[r2SCAN] orthorhombic Al₅ZnFe₄ (space group Pmmm): log moment slope with log volume = 1.35, hydrostatic bulk modulus = 124 GPa
[r2SCAN] orthorhombic Ag₃TeF₈ (space group C222): log moment slope with log volume = -0.04, hydrostatic bulk modulus = 19.4 GPa
[r2SCAN] orthorhombic LaBa₅Si₆ (space group Pnma): log moment slope with log volume = 1.07, hydrostatic bulk modulus = 34.6 GPa
[r2SCAN+U] FeRh2O6 (space group P-31m): log moment slope with log volume = 0.42, hydrostatic bulk modulus = 185 GPa